Calculated properties

formula & case & functional & remark & ⁷¹Ga NMR quadrupolar coupling parameter C_Q [MHz] & asymmetry parameter of the nuclear quadrupole interaction \\
\hline
amorphous Ga-Zn oxide (Ga:Zn = 5:1) & Ga atom (bonded to 4 O; 2.48 Å from the defect) at interstitial H (charge +1; as a hydroxyl; nearest metals Ga at 2.4 Å, Ga at 2.5 Å, Ga at 2.7 Å, Ga at 3.1 Å and Ga at 3.4 Å) & DFT (r2SCAN) & such values missed their lab check; a learned potential made the glass; includes a lasting rearrangement of the glass & 12.4 & 0.65 \\
amorphous In-Ga mixed oxide with a molar In-to-Ga ratio of 1:5 & Ga atom (bonded to 4 O; 3.37 Å from the defect) at an O vacancy holding one H (charge +1; as H on metal; the missing O was bonded to 3 Ga; nearest metals Ga at 1.7 Å, Ga at 2.1 Å, Ga at 2.2 Å, Ga at 3.4 Å and Ga at 3.6 Å) & DFT (r2SCAN) & such values missed their lab check; a learned potential made the glass; the structure isn't a minimum in HSE06 & -16.1 & 0.76 \\